Sn3MoS6Se2 (P3m1)
functional: mBEEF
density of states within about 0.4 eV of the Fermi level: 0.204 states/eV per atom

NbO₂ (R3m, No. 160)
functional: rVV10
density of states within about 0.4 eV of the Fermi level: 0.631 states/eV per atom

Re₄S₄SeTe₃ (R3m, No. 160), under biaxial strain of +0.5% in the (0001) plane
functional: GGA-PBEsol
density of states within about 0.4 eV of the Fermi level: 0.148 states/eV per atom
energy relative to the unstrained cell: 0.566 meV/atom
mean in-plane stress, positive in tension: 0.881 GPa

Au₅Ta (Amm2, No. 38)
functional: r²SCAN
density of states within about 0.4 eV of the Fermi level: 0.372 states/eV per atom